| Formula | Symmetry | System | Method | Result |
|---|---|---|---|---|
| Ga4GeS4 | Pa-3, no. 205 | - | HSE06 hybrid DFT | calculated smallest direct band-gap energy Eg,dir 2.87 eV |
| Cu2Al2Te3S(11-1) surface | C2, no. 5 | - | r2SCAN meta-GGA | surface energy σ 0.41 J/m2 |
| ScAl3N4 | Amm2, no. 38 | - | r2SCAN meta-GGA | enthalpy of formation -1.57 eV per atom |
| K2PbIn2O6 | C2/m, no. 12 | - | r2SCAN meta-GGA | enthalpy of formation -1.62 eV per atom |
| DyZn | Cmcm | no spin | r2SCAN meta-GGA | density 8.22 g/cm3; density of states at the Fermi level 0.866 per eV per atom |
| BaLaSn | I4/mmm, no. 139 | - | r2SCAN meta-GGA | elastic shear modulus 18 GPa; modulus of elasticity 46 GPa |
| BaSrCaMoO6 | F-43m, no. 216 | - | DD-r²SCANH with spin-orbit coupling | smallest vertical gap relative to the band gap Eg, both from DD-r2SCANH 0.07 eV |
| ThOs2Ge2 | I4/mmm, no. 139 | - | r2SCAN meta-GGA | net magnetization 0.00 μ_B/atom |
| BaB4S7 | Pmn21 | - | G0W0 from r²SCAN | calculated direct–fundamental quasiparticle gap difference (G₀W₀, electron–hole interaction neglected) 0.00 eV |
| SrIr4B4 | P42/n, no. 86 | - | isotropic Eliashberg theory in r²SCAN | Tc obtained from the isotropic Eliashberg equations with the r²SCAN functional 3.6 K |
| V3Ru4Si | P4/mmm, no. 123 | - | r2SCAN meta-GGA | density 9.25 g/cm3; energy above the convex hull of competing phases -3 meV/atom; cohesive energy (E_coh) 5.96 eV per atom; density of states at the Fermi level 0.55 per eV per atom |
| Mn5Ge3 | P63/mcm, no. 193 | - | r2SCAN meta-GGA | density 7.30 g/cm3; energy above the convex hull of competing phases -32 meV/atom; cohesive energy (E_coh) 3.67 eV per atom; density of states at the Fermi level 0.41 per eV per atom |
| B3 beryllium selenide | - | - | the RPA on a second structure type (on r²SCAN's orbitals) | relative energy of the rocksalt phase in the random-phase approximation 607 meV/atom |
| AgMgPO4 | Cmcm, no. 63 | - | r2SCAN meta-GGA | elastic shear modulus 42 GPa; modulus of elasticity 113 GPa |
| Cs6OCl4 | R-3c, no. 167 | - | r²SCAN, from the elastic constants | longitudinal elastic wave velocity of the polycrystalline aggregate 2.50 km s⁻¹; shear-wave speed in the polycrystal 1.42 km s⁻¹; elastic Debye temperature 138 K |
| YCo4B4 | P42/nmc, no. 137 | - | r2SCAN meta-GGA | enthalpy of formation -0.42 eV per atom |